* RuCo4Al5 (space group Cmmm), under biaxial strain of -0.8% in the (001) plane: r2SCAN meta-GGA volume per atom 11.6 Å³ per atom
* Mo3W5 (space group Im-3m): DFT (PBEsol) enthalpy of formation 0.00 eV atom⁻¹